{"compound": "La2PdAl3", "space_group": "P63/mmc", "method": "DFT-r2SCAN", "plasma energy ħω_p [eV]": 3.32, "RMS Fermi velocity [×10⁵ m/s]": 4.05, "product of electrical resistivity ρ and carrier mean free path λ [×10⁻¹⁶ Ω m²]": 19.7, "minimum plasma energy ħω_p [eV]": 3.05, "plasma frequency along the direction where it is highest [eV]": 3.82, "product of bulk resistivity and mean free path (ρ0λ) along the optimal axis [×10⁻¹⁶ Ω m²]": 14.6}
{"compound": "ordered Hf0.75Ti0.25", "space_group": "P63/mmc", "method": "DFT-r2SCAN", "average net Bader charge per Hf atom [e]": -0.18, "average net Bader charge per Ti atom [e]": 0.56}
{"compound": "TlYMgCl6", "space_group": "P-31c", "method": "r2SCAN + SOC", "r2SCAN band gap with spin-orbit coupling [eV]": 4.48}
{"compound": "ytterbium(II) iodide", "space_group": "P-3m1", "method": "DFT-HSE06", "calculated energy band gap [eV]": 3.02}